Calculated properties

formula  symmetry  functional  calculated least direct gap [eV]
K2CuC2O6  Fdd2, orthorhombic  HSE06  4.06